Simulation summary

At the DFT-PBEsol level, Ga substituting for Ge (next to 4 Cu and 4 V) in ZrVCu2Ge4 (space group P4mm) (1 in 16) shows a density of states within about 0.4 eV of the Fermi level of 0.357 states/eV per atom. According to TM, MgSc2Hf (space group R-3m) (remark: doubtful: it includes the strain energy of another functional's geometry) has a formation energy of 0.02 eV/atom. According to TM, SrAgBi (space group F-43m) (remark: doubtful: it includes the strain energy of another functional's geometry) has a formation energy of -0.50 eV/atom. At the PBEsol+DMFT level, TiIrZn2 (space group F-43m) shows a largest lasting moment of a d shell in the paramagnet of 0.185 μB and a largest instantaneous moment of a d shell of 1.643 μB. According to PBEsol+SOC, the (11-20) surface of CoRhF6 (space group R-3) (5.0 Å film) (remark: doubtful: it includes the strain energy of another functional's geometry) has a surface energy of 0.85 J/m2. At the WC level, Lu_Ba in NiAs-type barium oxide (space group P63/mmc) (12.5% Lu) shows a calculated gap between filled and empty levels of 0.000 eV. According to hybrid DFT (HSE06), I_Te in Pd6SnTe2 (space group P-62m) (1 in 6) has a density of states within about 0.4 eV of the Fermi level of 0.317 states/eV per atom. According to hybrid DFT (HSE06), B4PN3 (space group Imm2) has an electron effective mass of 0.44 m_e. According to r²SCAN-L, Al21Si2P10As9 (space group P3) (far pair) (remark: doubtful: it includes the strain energy of another functional's geometry) has an interaction energy of the pair (negative for attraction) of -0.066 eV. According to r²SCAN-L, neutral Mg_Zn (site 1 of 2) in MgCdZnO3 (space group P2/m) (24-atom cell, from the pure elements) (remark: doubtful: it includes the strain energy of another functional's geometry) has a formation energy of -2.73 eV. At the TM level, neutral V_La in NaLaSe2 (space group R-3m) (52-atom cell) shows a net spin moment of the cell of 3 μB and a largest spin moment on one atom of 0.242 μB. According to DFT-PBEsol, neutral V_Si in SrCoSi (space group P4/nmm) (24-atom cell) has a density of states within about 0.4 eV of the Fermi level of 0.754 states/eV per atom.